Calculated properties

According to r2SCAN, Ta2CoAl3 (space group R-3m) (external pressure of 5 GPa) has a ΔV/V_0 of -2.509 %.
According to r2SCAN, Cu3O (space group P-31m) (external pressure of 12 GPa) has a ΔV/V_0 of -6.184 %.
At the rev-vdW-DF2 level, GaAlO3 (space group R3m) (external pressure of 1.5 GPa) shows a ΔV/V_0 of -4.324 %.
At the r2SCAN level, Al3NPAs (space group P3m1) (external pressure of 16 GPa) shows a ΔV/V_0 of -11.81 %.